Calculated properties

With GFN1-xTB (tight binding), we obtain for Ga4AlAs5 [R3m] a Voigt–Reuss–Hill shear modulus of 29.13 GPa and a Young's modulus (Voigt–Reuss–Hill average) of 74.58 GPa.
Calculations on Hf3Si3N8 [Imm2] (with the lattice vectors of Ge3Si3N8) with PBE yield a ⟨dNN⟩ of 1.803 Å and a first-shell ⟨d⟩ at the Hf site of 2.022 Å.
With revPBE, we obtain for AuCuPtSn [F-43m] a N(E) within ~0.2 eV of EF of 0.416 states/eV per atom and a mean Fermi velocity ⟨vF⟩ of 8.518 10⁵ m/s.
Calculations on SiGeN2O [P2_1] with PBE (remark: doubtful) yield a hole effective mass (harmonic mean over directions) of 6.858 m_0.
Calculations on Co3Pt2Ni3 [P-4m2] ((001)-plane biaxial strain: -1%) with PBEsol yield a N(E) within ~0.2 eV of EF of 1.264 states/eV per atom, a spin polarisation in the vicinity of the Fermi level of -62.75 %, a maximum atom-resolved spin moment of 1.749 Bohr magnetons, a strain energy Es of 2.410 meV/atom and an average in-plane stress (tensile positive) of -3.080 GPa.
With PBEsol, we obtain for AuBSi [P63/mmc] an average volume per atom of 13.7 A^3/atom.
With PET-MAD-S 1.6 (machine-learned potential), we obtain for RbYS2 [R-3m] a B0 of 43 GPa.
Calculations on cubic strontium titanate (+2% [001] uniaxial strain) with LDA (remark: doubtful) yield a hole effective mass (harmonic mean over directions) of 1.181 m_0.
Calculations on Ge2BiSb3Se8 [C222] with PBEsol yield an enthalpy of formation of -0.18 eV per atom.
Calculations on a nanosheet of CdTeMoO6 (uniaxial strain of +3% in the sheet plane, transverse to the shortest primitive vector, no Poisson relaxation) with r2SCAN yield a ⟨dNN⟩ of 1.865 Å, a z_max − z_min of the atomic positions of 7.750 Å, a shortest O–neighbor distance in the first coordination shell of 1.707 Å and a maximum first-shell bond length around oxygen of 1.888 Å.
Calculations on stannite Cu2CoSiS4 (5 GPa) with PBEsol yield a net magnetization of 0.00 μ_B/atom.
With PBE+U, we obtain for BaCoC2O6 [C2/m] a maximum atom-resolved spin moment of 2.760 Bohr magnetons.
With PBEsol, we obtain for GeSi3O8 [Pmm2] an energy relative to the Immm ordering of 3.186 meV/atom.
Calculations on TiTa2Si6 [C222] (uniaxially strained by +1.6% along [100], zero transverse strain) with PW91 yield a N(E) within ~0.2 eV of EF of 0.238 states/eV per atom.
With LAK, we obtain for BeSrF4 [Pmmn] (remark: doubtful: it includes the strain energy of another functional's geometry) an enthalpy of formation of -3.92 eV per atom.
Calculations on CdSnSSe [P4/mmm] with LDA yield a N(E) within ~0.2 eV of EF of 0.180 states/eV per atom and a mean Fermi velocity ⟨vF⟩ of 7.721 10⁵ m/s.
Calculations on a nanosheet of tin monoxide (SnO) (uniaxial strain of -3% parallel to the shortest primitive vector) with LDA yield an E_vac − E_VBM of 5.65 eV.
Calculations on InGaAl2N4 [I-4] (-1.2% uniaxial strain along [100]) with LDA yield a lattice parameter c of 9.022 Å, a ρ_calc of 5.339 g/cm^3, a ⟨dNN⟩ of 1.916 Å, a shortest In–neighbor distance in the first coordination shell of 2.111 Å, a maximum first-shell bond length around indium of 2.111 Å and an average strain perpendicular to the loading direction of 0.451 %.
With PBE, we obtain for Li2Co3NbO8 [P6_3mc] (+1.2% [11-20] uniaxial strain) a strain energy Es of 0.813 meV/atom and a longitudinal stress in uniaxial tension (+) or compression (−) of 2.431 GPa.
With r²SCAN+D3(BJ), we obtain for LiCuCl2 [R-3m] an average volume per atom of 16.2 A^3/atom.
Calculations on In4PAs3 [Pmm2] (+1.2% biaxial strain in the (001) plane) with vdW-DF-cx yield a strain energy Es of 1.660 meV/atom and an average in-plane stress (tensile positive) of 0.786 GPa.
With PET-OMat-S (machine-learned potential), we obtain for AlBNAs [R3m] ((10-10)-plane biaxial strain: -0.75%) a lowest optical phonon frequency at Γ (imaginary shown as negative) of 150.6 cm^-1.
Calculations on SbInSe2Te [R3m] with optB88-vdW (remark: doubtful: it includes the strain energy of another functional's geometry) yield an enthalpy of formation of -0.26 eV per atom.
With PBEsol, we obtain for Ti3Co3Ge2Si [P-6] ((10-10)-plane biaxial strain: +1.5%) a N(E) within ~0.2 eV of EF of 0.803 states/eV per atom and a maximum atom-resolved spin moment of 0.000 Bohr magnetons.
With HSE06@PBE, we obtain for MgAl2ZrO6 [P4/mmm] a calculated band gap Eg of 3.87 eV.
With PBE, we obtain for Sn7C [Cm] an enthalpy of formation of 0.45 eV per atom.
Calculations on 2H-CuAlO2 [P63/mmc] with PET-OMat-S (machine-learned potential) yield a lowest optical phonon frequency at Γ (imaginary shown as negative) of 67.30 cm^-1.
With LDA (VWN), we obtain for TiSn [P6_3/mmc] a N(E) within ~0.2 eV of EF of 0.426 states/eV per atom and a mean Fermi velocity ⟨vF⟩ of 2.690 10⁵ m/s.
Calculations on RbNaH2O2 [Pm] with PBEsol yield an average volume per atom of 15.7 A^3/atom.
With LDA, we obtain for Ge2Sc2Te5 [Cm] (remark: doubtful) a conduction-band effective mass of 0.69 m_0.
Calculations on cubic magnesium germanide with PBEsol yield a ρ_calc of 3.131 g/cm^3, a ⟨dNN⟩ of 2.754 Å, a unit-cell parameter a of 6.360 Å and a mean bond length between the Ge site and its 8 nearest neighbours of 2.754 Å. Measurements on it find a density of 3.09 g/cm³ (298 K) and a = 6.39 Å.
With PBEsol, we obtain for W3MoO12 [Amm2] an average volume per atom of 13.9 A^3/atom.